We ran AM05 on K<sub>4</sub>SeS<sub>3</sub> (P3m1, #156) and found that its m<sub>e</sub>* is 0.59 m_0.
When Ba5AsP7 (Cm) is calculated with r²SCAN, the m<sub>e</sub>* is 0.47 m_0.
We ran rVV10 on In<sub>2</sub>Sb<sub>2</sub>TeS<sub>3</sub>Se<sub>2</sub> (Pm, #6) (remark: doubtful) and found that its m<sub>e</sub>* is 0.28 m_0.
When SrCdSn₂O₆ (R3) is calculated with GGA-PBEsol, the m<sub>e</sub>* is 0.24 m_0.
We ran GGA-PBEsol on SnCaC<sub>4</sub>N<sub>4</sub>S<sub>4</sub> (C2, #5) and found that its m<sub>e</sub>* is 0.78 m_0.
When Cd4HgS2Se3 (R3m) is calculated with r²SCAN+rVV10, the m<sub>e</sub>* is 0.07 m_0.
We ran rSCAN on ScSeCl (F-43m, #216) (remark: doubtful) and found that its m<sub>e</sub>* is 1.39 m_0.
We ran GGA-PBEsol on Li<sub>6</sub>SbAs (P4/nmm, #129) (superlattice, 2/2 stacking) (remark: doubtful) and found that its m<sub>e</sub>* is 0.39 m_0.
We ran HSE on TiCaLi<sub>2</sub>O<sub>4</sub> (I-42m, #121) and found that its m<sub>e</sub>* is 5.28 m_0.
We ran AM05 on CsTlInNbTe4 (I222) and found that its m<sub>e</sub>* is 0.84 m_0.
We ran HLE17 on CaSrBa<sub>2</sub>O<sub>8</sub> (Immm, #71) (remark: doubtful) and found that its m<sub>e</sub>* is 1.05 m_0.
We ran HSE on Al<sub>3</sub>InP<sub>2</sub>Sb<sub>2</sub> (P-4m2, #115) and found that its m<sub>e</sub>* is 0.31 m_0.
We ran HSE12s on In2Ga3P4As (R3m) and found that its m<sub>e</sub>* is 0.13 m_0.
When Al<sub>2</sub>In<sub>3</sub>P<sub>2</sub>As<sub>3</sub> (R3m, #160) is calculated with HISS, the m<sub>e</sub>* is 0.11 m_0.
We ran r²SCAN on ScAgSSe (R3m) and found that its m<sub>e</sub>* is 0.72 m_0.
We ran LDA on La2YScO8 (Cm) (remark: doubtful) and found that its m<sub>e</sub>* is 3.31 m_0.
We ran optB88-vdW on SnBa<sub>2</sub>OS<sub>3</sub> (Immm, #71) and found that its m<sub>e</sub>* is 0.24 m_0.
When Al3BN2P2 (P-4m2) is calculated with r²SCAN+rVV10 (remark: doubtful), the m<sub>e</sub>* is 0.37 m_0.
We ran GGA-PBEsol on IrKCs<sub>2</sub>O<sub>6</sub> (Fm-3m, #225) and found that its m<sub>e</sub>* is 1.04 m_0.
When TiZrSr<sub>2</sub>N<sub>4</sub> (P4mm, #99) is calculated with r²SCAN+SOC (remark: doubtful), the m<sub>e</sub>* is 0.35 m_0.
We ran r²SCAN+SOC on Ag<sub>2</sub>KFrTe<sub>2</sub> (P-3m1, #164) and found that its m<sub>e</sub>* is 0.10 m_0.
When YSi<sub>2</sub>TaSe<sub>8</sub> (I-4m2, #119) is calculated with GGA-PBEsol (remark: doubtful: the gap is so narrow that the bands may be inverted), the m<sub>e</sub>* is 0.18 m_0.
When Na2ZnO2 (I4/mmm) is calculated with GGA-PBEsol, the m<sub>e</sub>* is 0.49 m_0.
We ran r²SCAN+rVV10 on ZrHf2S2Se4 (C2/m) (remark: doubtful) and found that its m<sub>e</sub>* is 0.52 m_0.